amorphous 3:1:1 indium-gallium-zinc oxide, Zn atom (bonded to 4 O at 1.93 to 2.07 Å), quenched, defect-free, sample ID 5 by r2SCAN with semicore states (remark: such values missed their lab check; a learned potential made the glass) -> ⁶⁷Zn NMR quadrupolar coupling parameter C_Q -20.3 MHz
amorphous GaZnO_x (Ga/Zn = 1/1), Zn atom (bonded to 4 O at 1.90 to 2.05 Å), quenched, defect-free, sample ID 6 by LAK on r2SCAN geometries (remark: such values missed their lab check; a learned potential made the glass) -> ⁶⁷Zn NMR quadrupolar coupling parameter C_Q -22.6 MHz
a-InGaZnO₄ (cooling rate 270 K/ps), Zn atom (bonded to 4 O; 2.54 Å from the defect) at interstitial H (charge +1; as a hydroxyl; nearest metals Ga at 2.4 Å, Zn at 2.5 Å, Ga at 3.2 Å, Ga at 3.3 Å and In at 3.4 Å) by HSE06 on r2SCAN geometries (remark: such values missed their lab check; a learned potential made the glass) -> ⁶⁷Zn NMR quadrupolar coupling parameter C_Q -24.1 MHz
amorphous GaZnO_x (Ga/Zn = 1/2), Zn atom (bonded to 4 O at 1.86 to 2.21 Å), quenched, defect-free, sample ID 4 by r2SCAN with semicore states (remark: such values missed their lab check; a learned potential made the glass) -> ⁶⁷Zn NMR quadrupolar coupling parameter C_Q 46.8 MHz
amorphous 1:3:2 indium-gallium-zinc oxide, Zn atom (bonded to 4 O; 2.43 Å from the defect) at interstitial H (charge -1; as a hydroxyl; nearest metals Ga at 2.3 Å, Zn at 2.4 Å, Zn at 2.7 Å, In at 2.8 Å and Ga at 2.8 Å) by HSE06 on r2SCAN geometries (remark: such values missed their lab check; a learned potential made the glass; metals trap two of the electrons, and in HSE06 such forms are almost never as stable as charge +1; includes a lasting rearrangement of the glass) -> ⁶⁷Zn NMR quadrupolar coupling parameter C_Q 39.6 MHz
amorphous In-Zn oxide (In:Zn = 1:5), Zn atom (bonded to 4 O at 1.92 to 2.00 Å) (the lower in coupling of 2 such), defect-free, quenched sample 5 by r2SCAN with semicore states (remark: such values missed their lab check; a learned potential made the glass) -> ⁶⁷Zn NMR quadrupolar coupling parameter C_Q -16.1 MHz
amorphous GaZnO_x (Ga/Zn = 1/5), Zn atom (bonded to 4 O; 3.43 Å from the defect) at an O vacancy (charge 0; the missing O was bonded to 1 Ga and 3 Zn; nearest metals Zn at 1.4 Å, Zn at 1.8 Å, Zn at 1.9 Å, Ga at 3.0 Å and Zn at 3.4 Å) by r²SCAN (remark: such values missed their lab check; a learned potential made the glass; includes a lasting rearrangement of the glass) -> ⁶⁷Zn NMR quadrupolar coupling parameter C_Q 19.7 MHz, asymmetry parameter η of the electric field gradient tensor 0.22
amorphous 1:1:4 indium-gallium-zinc oxide, Zn atom (bonded to 3 O; to 4 O without the defect; 1.71 Å from the defect) at an O vacancy with one H 3.0 Å away (charge -1; as H on metal; the missing O was bonded to 1 In and 2 Zn; the metals nearest to the vacant site are In at 1.5 Å, Zn at 1.7 Å, Zn at 2.6 Å, Ga at 3.1 Å and Zn at 3.1 Å) by LAK on r2SCAN geometries (remark: such values missed their lab check; a learned potential made the glass; metals trap two of the electrons, and in HSE06 such forms are almost never as stable as charge +1) -> ⁶⁷Zn NMR quadrupolar coupling parameter C_Q 14.3 MHz
amorphous In-Ga-Zn oxide (In:Ga:Zn = 1:1:2), Zn atom (bonded to 4 O at 1.95 to 2.05 Å), defect-free, quenched sample 8 by LAK on r2SCAN geometries (remark: such values missed their lab check; a learned potential made the glass) -> ⁶⁷Zn NMR quadrupolar coupling parameter C_Q -20.3 MHz
amorphous InZnO_x (In/Zn = 1/2), Zn atom (with a share of the trapped electrons; neighbours O at 1.99, 2.00 and 2.44 Å; nearest metal Zn at 2.41 Å; 1.46 Å from the defect) at an O vacancy with one H 2.9 Å away (charge -1; as H on metal; the missing O was bonded to 1 In and 3 Zn; the metals nearest to the vacant site are Zn at 1.5 Å, Zn at 1.6 Å, Zn at 1.9 Å, In at 2.7 Å and In at 2.9 Å) by r²SCAN (remark: such values missed their lab check; a learned potential made the glass; metals trap two of the electrons, and in HSE06 such forms are almost never as stable as charge +1) -> ⁶⁷Zn NMR quadrupolar coupling parameter C_Q 31.1 MHz, asymmetry parameter η of the electric field gradient tensor 0.67
amorphous 2:1:2 indium-gallium-zinc oxide, Zn atom (bonded to 4 O; 3.55 Å from the defect) at an O vacancy (charge 0; the missing O was bonded to 3 In and 1 Zn; nearest metals In at 1.7 Å, Zn at 1.8 Å, In at 2.1 Å, In at 2.6 Å and Zn at 3.5 Å) by r²SCAN (remark: such values missed their lab check; a learned potential made the glass) -> ⁶⁷Zn NMR quadrupolar coupling parameter C_Q 16.2 MHz, asymmetry parameter η of the electric field gradient tensor 0.62
amorphous In-Ga-Zn oxide (In:Ga:Zn = 5:1:3), Zn atom (bonded to 4 O; 3.31 Å from the defect) at an O vacancy holding two H (charge +2; as one H on metal and a hydroxyl; the missing O was bonded to 2 In and 2 Zn; nearest metals In at 1.9 Å, Zn at 2.1 Å, Zn at 2.2 Å, In at 2.6 Å and Zn at 3.7 Å) by LAK on r2SCAN geometries (remark: such values missed their lab check; a learned potential made the glass; the sign means little, as η is near 1) -> ⁶⁷Zn NMR quadrupolar coupling parameter C_Q 22.9 MHz
amorphous InZnO_x (In/Zn = 1/1), Zn atom (bonded to 4 O; 3.55 Å from the defect) at interstitial H (charge -1; as a hydroxyl; nearest metals In at 2.5 Å, In at 2.7 Å, In at 2.8 Å, In at 2.8 Å and In at 3.1 Å) by HSE06 on r2SCAN geometries (remark: such values missed their lab check; a learned potential made the glass; it may ionize in a larger cell; metals trap two of the electrons, and in HSE06 such forms are almost never as stable as charge +1) -> ⁶⁷Zn NMR quadrupolar coupling parameter C_Q -16.9 MHz
amorphous InZnO_x (In/Zn = 1/3), Zn atom (bonded to 4 O; 3.66 Å from the defect) at an O vacancy (charge +2; the missing O was bonded to 1 In and 3 Zn; nearest metals Zn at 2.3 Å, Zn at 2.3 Å, Zn at 2.5 Å, In at 2.5 Å and Zn at 3.1 Å) by r²SCAN (remark: such values missed their lab check; a learned potential made the glass; includes a lasting rearrangement of the glass) -> ⁶⁷Zn NMR quadrupolar coupling parameter C_Q 22.1 MHz, asymmetry parameter η of the electric field gradient tensor 0.77
amorphous GaZnO_x (Ga/Zn = 2/1), Zn atom (bonded to 4 O; 3.58 Å from the defect) at an O vacancy holding one H (charge +1; as H on metal; the missing O was bonded to 3 Ga; nearest metals Ga at 1.8 Å, Ga at 1.9 Å, Ga at 2.9 Å, Ga at 3.5 Å and Zn at 3.5 Å) by LAK on r2SCAN geometries (remark: such values missed their lab check; a learned potential made the glass) -> ⁶⁷Zn NMR quadrupolar coupling parameter C_Q -24.0 MHz
amorphous 2:1:3 indium-gallium-zinc oxide, Zn atom (bonded to 4 O; 3.80 Å from the defect) at interstitial H (charge -1; as a hydroxyl; nearest metals Zn at 2.2 Å, In at 2.4 Å, In at 2.6 Å, Zn at 2.7 Å and Zn at 2.8 Å) by HSE06 on r2SCAN geometries (remark: such values missed their lab check; a learned potential made the glass; it may ionize in a larger cell; metals trap two of the electrons, and in HSE06 such forms are almost never as stable as charge +1) -> ⁶⁷Zn NMR quadrupolar coupling parameter C_Q 23.0 MHz
amorphous In-Zn oxide (In:Zn = 2:1), Zn atom (bonded to 4 O; 2.37 Å from the defect) at interstitial H (charge -1; as a hydroxyl; nearest metals Zn at 2.4 Å, Zn at 2.7 Å, Zn at 2.7 Å, In at 2.8 Å and In at 2.9 Å) by LAK on r2SCAN geometries (remark: such values missed their lab check; a learned potential made the glass; it may ionize in a larger cell; metals trap two of the electrons, and in HSE06 such forms are almost never as stable as charge +1; includes a lasting rearrangement of the glass) -> ⁶⁷Zn NMR quadrupolar coupling parameter C_Q -23.2 MHz
amorphous In-Ga-Zn oxide (In:Ga:Zn = 1:2:1), Zn atom (bonded to 4 O at 1.96 to 2.12 Å), defect-free, quenched sample 8 by r2SCAN with semicore states (remark: such values missed their lab check; a learned potential made the glass) -> ⁶⁷Zn NMR quadrupolar coupling parameter C_Q -22.8 MHz
amorphous 1:3:6 indium-gallium-zinc oxide, Zn atom (bonded to 4 O at 1.93 to 2.09 Å), quenched, defect-free, sample ID 5 by r2SCAN with semicore states (remark: such values missed their lab check; a learned potential made the glass) -> ⁶⁷Zn NMR quadrupolar coupling parameter C_Q 13.8 MHz
amorphous In-Zn oxide (In:Zn = 5:1), Zn atom (bonded to 4 O; 3.33 Å from the defect) at an O vacancy holding one H (charge -1; as H on metal; the missing O was bonded to 3 In; nearest metals In at 1.9 Å, In at 2.0 Å, In at 3.4 Å, In at 3.5 Å and Zn at 3.5 Å) by LAK on r2SCAN geometries (remark: such values missed their lab check; a learned potential made the glass; it may ionize in a larger cell; metals trap two of the electrons, and in HSE06 such forms are almost never as stable as charge +1) -> ⁶⁷Zn NMR quadrupolar coupling parameter C_Q 37.2 MHz
amorphous 3:1:2 indium-gallium-zinc oxide, Zn atom (with a share of the trapped electrons; neighbours O at 1.92, 2.08 and 2.21 Å; nearest metal Ga at 2.47 Å; 2.64 Å from the defect) at interstitial H (charge -1; as a hydroxyl; nearest metals Ga at 2.3 Å, Zn at 2.6 Å, In at 2.7 Å, Ga at 2.8 Å and In at 2.8 Å) by HSE06 on r2SCAN geometries (remark: such values missed their lab check; a learned potential made the glass; it may ionize in a larger cell; metals trap two of the electrons, and in HSE06 such forms are almost never as stable as charge +1) -> ⁶⁷Zn NMR quadrupolar coupling parameter C_Q 29.8 MHz, asymmetry parameter η of the electric field gradient tensor 0.74